Computed values

the entrance-channel complex of the gas-phase Ta(CH₃)₃Cl₂ + PH₃ → Ta(CH₃)₂(PH₂)Cl₂ + CH₄ protolysis (singlet) was studied in ωB97X-D3(BJ), where its H–C distance (bond formed in the reaction) equals 2.95 angstrom and its Mayer bond order of the new H–C bond made by the reaction equals 0.00. Within ωB97X-D3(BJ), the product complex of the gas-phase protolysis Ni(EtCp)2 + HI → Ni(EtCp)I + EtCpH (triplet; EtCpH: 1-ethylcyclopentadiene) is found to have a H–C distance (bond formed in the reaction) of 1.10 angstrom and a Mayer bond order of the new H–C bond made by the reaction of 0.91. Within ωB97X-D3(BJ), the first-order saddle point on the gas-phase protolysis pathway from BH(CH₃)₂ + H₂ to BH₂CH₃ + CH₄ (singlet path) is found to have a H-C distance (forming bond) of 1.43 angstrom and a Mayer bond order of the developing hydrogen–carbon bond of 0.32. Within ωB97X-D3(BJ), the product complex of the gas-phase silylation Mo(CH2CHCH2)Cp(CO)2 + SiH2Cl2 → Mo(SiHCl2)Cp(CO)2 + CH3CHCH2 (singlet) is found to have a H–C distance (bond formed in the reaction) of 1.10 angstrom and a Mayer bond order of the new H–C bond made by the reaction of 0.96. the gas-phase protolysis RhCp(CO)2 + CH3CH2OH → Rh(CH3CH2O)(CO)2 + CpH was studied in ωB97X-D3(BJ), where its length of the newly formed H–C bond in the second product equals 1.11 angstrom and its Mayer bond order (MBO) of the newly formed H–C bond in the second product equals 0.92.